formula, space group, case, method, remark, result
HfO2/Ge(001), -, "Ge atom (bonded to 1 O at 1.86 Å, 1 Cl at 2.11 Å and 2 Ge at 2.45 to 2.49 Å; bonded to the added Cl; 0.8 Å into the Ge from the interface) at a Ge dangling bond (backed by two Ge and one O) with added Cl (charge 0; 0.1 Å into the amorphous HfO2 from the interface) in a stack", PBEsol ΔSCF on HSE06 geometries, atoms' shifts narrowly missed their lab check; one small model of the interface, "Ge 2p binding energy shift with respect to the same atom without the defect 0.29 eV; initial-state contribution to the Ge 2p core-level shift relative to the same atom without the defect 0.29 eV; ΔEB^final(Ge 2p), screening term only, vs. the same atom without the defect 0.00 eV"
diamond-cubic Ge, Fd-3m, "Pd on Ge's site, at the measured lattice, charge -2, atom: Ge with 1 Pd at 2.37 Å and 3 Ge at 2.42 to 2.49 Å, 2.4 Å from the defect", r²SCAN ΔSCF, such values missed their lab check; the ground state's spin is unsure; one k-point can split like atoms by about 0.3 eV, binding-energy shift of the Ge 2p photoemission peak from its position in the defect-free material -0.73 eV; initial-state term of ΔEB(Ge 2p) (defective minus perfect crystal) -0.60 eV; final-state contribution to the Ge 2p core-level shift relative to the perfect crystal -0.13 eV
structural model 2 of GeO2 on (001)-oriented Ge, -, Ge atom (bonded to 3 Ge at 2.46 to 2.51 Å; 0.0 Å from the defect's centre; 2.0 Å into the Ge from the interface) at a Ge dangling bond (backed by three Ge) (charge -1; 2.0 Å into the Ge from the interface) in a stack, HSE06 ΔSCF, atoms' shifts narrowly missed their lab check; one small model of the interface, Ge 2p binding energy shift with respect to the same atom without the defect -1.03 eV
Si0.5Ge0.5 grown pseudomorphically on Si(001), -, Ge atom (bonded to 2 Si at 2.40 to 2.41 Å and 1 Ge at 2.58 Å; 2.1 Å from the defect's centre; 2.2 Å into the Si0.5Ge0.5 from the interface) at a Ge vacancy (charge 0; 0.7 Å into the Si0.5Ge0.5 from the interface) in a stack, HSE06 ΔSCF, atoms' shifts narrowly missed their lab check; one small model of the interface; includes a wider rearrangement of the stack; atoms move off their sites, Ge 2p core-level shift relative to the mean binding energy inside defect-free Si0.5Ge0.5 -0.06 eV
alpha-quartz GeO2, P3121, "vacancy of Ge next to interstitial H, charge -3, atom: Ge with 5 O at 1.78 to 1.92 Å and 1 Ge at 2.69 Å, 1.9 Å from the defect", HSE06 ΔSCF on r²SCAN geometries, such values missed their lab check; an unsure alignment, binding-energy shift of the Ge 2p photoemission peak from its position in the defect-free material -2.06 eV
film of SiO2 on (001) Si0.75Ge0.25 fully strained to Si, -, Ge atom (bonded to 3 Si at 2.41 to 2.53 Å and 1 Ge at 2.43 Å; 3.6 Å from the defect's centre; 6.5 Å into the Si0.75Ge0.25 from the other interface) at a Si vacancy (charge 0; 8.9 Å into the Si0.75Ge0.25 from the interface) in a stack, r²SCAN ΔSCF on HSE06 geometries, atoms' shifts narrowly missed their lab check; one small model of the interface; the alloy is an ordered stand-in, Ge 2p binding energy shift with respect to the same atom without the defect -0.02 eV
aluminum nitride (AlN), -, "germanium–hafnium defect pair (Ge_Al–Hf_Al), charge -2, atom: Ge with 3 N at 2.01 to 2.14 Å and 1 Hf at 2.47 Å, part of the defect", HSE06 ΔSCF on r²SCAN geometries, such values missed their lab check, Ge 2p core-level shift with respect to Ge_Al in the +1 charge state -3.72 eV